First-principles data

Q: What does AMSET without the carriers' screening of phonons (r2SCAN's bands fitted to HSE06's, without spin-orbit coupling) give for SbSiTe₃ (space group R-3, no. 148) (temperature: 300, bands: hse06, carriers: electrons, doping: 19)?
A: The n-type Seebeck coefficient S (10¹⁹ cm⁻³, 300 K, AMSET) is -105 μV/K, the peak n-type thermoelectric power factor S²σ at 300 K along the most favorable axis, from AMSET is 18.3 μW/(cm K²) and the AMSET peak σS² along the most favourable axis divided by σS² along the least favourable axis at equal n-type doping and 300 K is 1.0.

Q: What does AMSET without the carriers' screening of phonons (r2SCAN's bands fitted to HSE06's, with spin-orbit coupling) give for chalcopyrite zinc tin diarsenide (temperature: 300, bands: hse06, carriers: electrons, doping: 19)?
A: The n-type Seebeck coefficient S (10¹⁹ cm⁻³, 300 K, AMSET) is -45 μV/K, the maximum n-type power factor at 300 K (AMSET) is 11.1 μW/(cm K²), the peak n-type thermoelectric power factor S²σ at 300 K along the most favorable axis, from AMSET is 11.4 μW/(cm K²), the AMSET peak σS² along the most favourable axis divided by σS² along the least favourable axis at equal n-type doping and 300 K is 1.1 and the zT_max (n-type, 300 K, assumed κ_lat) is 0.28.

Task: estimate the AMSET without the carriers' screening of phonons (r2SCAN's bands fitted to HSE06's, with spin-orbit coupling) result for Zn2TeS (space group I-42d) (temperature: 300, bands: hse06, carriers: electrons, doping: 19).
Answer: n-type Seebeck coefficient S (10¹⁹ cm⁻³, 300 K, AMSET) -97 μV/K, maximum n-type power factor at 300 K (AMSET) 3.1 μW/(cm K²), peak n-type thermoelectric power factor S²σ at 300 K along the most favorable axis, from AMSET 3.1 μW/(cm K²), AMSET peak σS² along the most favourable axis divided by σS² along the least favourable axis at equal n-type doping and 300 K 1.0 and zT_max (n-type, 300 K, assumed κ_lat) 0.08

Task: estimate the AMSET without the carriers' screening of phonons (r2SCAN's bands fitted to HSE06's, with spin-orbit coupling) result for Be₄Te₃Se (space group P-43m, no. 215) (temperature: 300, bands: hse06, carriers: electrons, doping: 19).
Answer: n-type Seebeck coefficient S (10¹⁹ cm⁻³, 300 K, AMSET) -251 μV/K, maximum n-type power factor at 300 K (AMSET) 14.3 μW/(cm K²), peak n-type thermoelectric power factor S²σ at 300 K along the most favorable axis, from AMSET 14.3 μW/(cm K²), AMSET peak σS² along the most favourable axis divided by σS² along the least favourable axis at equal n-type doping and 300 K 1.0 and zT_max (n-type, 300 K, assumed κ_lat) 0.33

Q: What does AMSET, without screening, in r2SCAN with spin-orbit coupling give for chalcopyrite copper aluminum telluride (temperature: 300, carriers: electrons, doping: 19)?
A: The n-type Seebeck coefficient S (10¹⁹ cm⁻³, 300 K, AMSET) is -201 μV/K.